Computed values

Within transition-state theory on rev-vdW-DF2//r2SCAN+rVV10 (no better than guessing on published processes), the initial uptake of tetrakis(dimethylamido)hafnium after the inhibitor (dimethylamino)trimethylsilane (100 Pa; a full layer wherever it stays) on bare W(110) versus bare amorphous Al2O3 (precursor at 10 Pa) (remark: this method missed its lab check on sticking probabilities; first steps on ideal surfaces, not a film's selectivity; one patch of a glass that a learned potential made; the limits are for a further step that takes 1 s or no time; this approach missed its lab check on selectivity; uptake on W(110) may be too high; uptake on bare Al2O3 may be too high) is found to have a lower limit of log10 of the uptake rate on W(110) over that on bare Al2O3 (150 °C) of -2.4, a lower limit of log10 of the uptake rate on W(110) over that on bare Al2O3 (250 °C) of -2.4, a lower limit of log10 of the uptake rate on W(110) over that on bare Al2O3 (350 °C) of -2.4, a upper limit of log10 of the uptake rate on W(110) over that on bare Al2O3 (150 °C) of 0.1, a upper limit of log10 of the uptake rate on W(110) over that on bare Al2O3 (250 °C) of 2.2 and a upper limit of log10 of the uptake rate on W(110) over that on bare Al2O3 (350 °C) of 3.6.